First-principles data

Crystal; Case; Functional; Mean distance from H to 2 W neighbours (for the defect's H) [Å]
2H-WSe2; complex of a H interstitial defect and a Se-site vacancy, 2H structure with measured lattice constants, Cs-symmetric defect in charge state 0; RPBE; 1.919